First-principles data

According to transition-state theory on rev-vdW-DF2//r2SCAN+rVV10, the reaction N-H* + Hf(NO3)4 → N-Hf(NO3)3* + HNO3 on AlN(0001) with 75% of the surface Al atoms bearing NH2 and 25% bearing NH3 (1.00 nm² cell, gas at 10 Pa) (remark: this method missed its lab check on sticking probabilities; a higher saddle may lie on the way; an upper limit; the adsorbed molecule has a nearly broken bond; the polar slab has an unscreened field) has an Arrhenius activation energy referenced to the adsorbed state at 250 °C of 1.63 eV and a log10[k(250 °C)/s⁻¹] for the adsorbed precursor state reacting of -2.1.
According to PBE0-D3(BJ)//ωB97X-D3(BJ), dissociative ionization of gaseous Lu(OH)3 to Lu(OH)2⁺ + OH + 2e⁻ by electron impact (remark: not checked against measurements) has a 0 K thermochemical limit for the reaction of 11.04 eV.